1. Th₄GeSb₃ (space group P2/c): DFT (r2SCAN) shear elastic modulus 41 GPa, modulus of elasticity in tension 106 GPa